First-principles data

Formula, Symmetry, Theory, vL [km s⁻¹], Shear wave velocity [km s⁻¹], Debye temperature TD [K]
Fe2LuO4, "R-3m, No. 166", LDA, 5.78, 2.75, 409